Pt7Sn3 (C2/m), (100) surface, 15.2 Å film / DFT-HSE06 / WF: 4.49 eV
half-Heusler HfPtPb (F-43m), (110) surface, 4.5 Å film / DFT-PBEsol / WF: 3.97 eV
IrNiO4(001) slab (P2/c, #13), 5.0 Å thick / DFT-r2SCAN / WF: 6.02 eV
FeCoPt4Ni2(100) slab (I4/mmm, #139), 7.6 Å thick / DFT-HSE06 (remark: doubtful) / WF: 4.69 eV
Sn3S4Se2, neutral Se vacancy in a sheet, 36-atom cell / MS-PBEl (remark: doubtful) / WF: 4.72 eV
Ir3Zn2(10-11) slab (R-3m, #166), 4.7 Å thick / DFT-HSE06 / WF: 4.85 eV
Fe4Pt4Ni (I4/mmm), (110) surface, 11.4 Å film / DFT (LDA) / WF: 4.89 eV
PdSnSe3 (P21/m), sheet, 2 layers / r²SCAN+D3(BJ) / WF: 5.24 eV
Mg2CuNiGe2, (010)-oriented slab, ~12 Å slab cut parallel to {001} of the tetragonal parent structure, with Cd occupying the outermost Mg sites / DFT-PBEsol / WF: 4.32 eV
KPtF6, (11-20)-oriented slab, ~7 Å thick, outermost F replaced by Cl / DFT-PBEsol / WF: 6.92 eV
NbMnRuIr(110) slab (F-43m, #216), 6.5 Å thick / DFT-HSE06 / WF: 4.63 eV
Ti4AgZn, (110)-oriented slab, ~8 Å thick, outermost Ag replaced by Cu / DFT-PBEsol (remark: doubtful: the cells may be in different spin or electronic states, so their differences needn't come from the stated change) / WF: 3.95 eV
Ti6In2N(10-10) slab (P-3m1, #164), 15.3 Å thick / DFT-PBEsol / WF: 4.21 eV
Au4Ag3In2, (001)-oriented slab, ≈8-Å-thick layer with the outermost Ag substituted by Cu, indices in the ordered crystal's lattice basis / DFT-PBEsol (remark: doubtful) / WF: 4.30 eV
CaLa2P, (11-20) film, about 8 Å thick (on the ordered crystal's own axes), with Mg for the outermost Ca / DFT-HSE06 (remark: doubtful: this k-mesh is coarse for a metal) / WF: 2.73 eV
ordered In0.5Al0.5P0.5Sb0.5(010) slab (P21/m, #11), 9.9 Å thick / TASK / WF: 4.30 eV
Mg2Si(100) slab (P4/nmm, #129), 6.2 Å thick / BLYP / WF: 3.14 eV
CaPt2(10-10) slab (P63/mmc, #194), 4.6 Å thick / DFT-PBEsol / WF: 3.40 eV
Hf5SnSb2 (I4/mcm), (101) surface, 5.0 Å film / DFT-r2SCAN / WF: 4.26 eV
BaRh2In5, (010)-oriented slab, ≈8-Å-thick layer with the outermost In substituted by Ga, indices in the ordered crystal's lattice basis / MS-PBEl / WF: 3.77 eV
SrMg2AuGa(100) slab (I4mm, #107), 8.9 Å thick / DFT-r2SCAN / WF: 3.40 eV
Co2Se3 (R-3c), (0001) surface, 10.3 Å film / DFT-PBEsol / WF: 4.81 eV
Mn2Ge, (10-10)-oriented slab, ~14 Å thick, outermost Mn replaced by Ni / HSEsol (remark: doubtful) / WF: 4.83 eV
Ca3RhCu(001) slab (Pmmn, #59), 12.9 Å thick / DFT-HSE06 / WF: 3.13 eV
TiPt5(100) slab (Cmmm, #65), 9.7 Å thick / r²SCAN+SOC / WF: 5.14 eV
TaW3Mo4 (Immm), (010) surface, 11.2 Å film / HISS / WF: 4.80 eV
CoSn4(101) slab (P4/nbm, #125), 8.3 Å thick / DFT-PBEsol / WF: 4.33 eV
Ru2PtCuAl2 (P4/mmm), (110) surface, 8.5 Å film / GAM / WF: 4.63 eV
LaPdSn2 (Cmcm), (100) surface, 9.0 Å film / HISS / WF: 3.76 eV
HfCu2Si2(100) slab (I4/mmm, #139), 5.5 Å thick / DFT-r2SCAN / WF: 4.62 eV
CoPtCu2 (I4/mmm), (100) surface, 3.6 Å film / DFT-r2SCAN / WF: 4.78 eV
NiZnAs (P4/nmm), (001) surface, 22.1 Å film / DFT-PBEsol / WF: 4.58 eV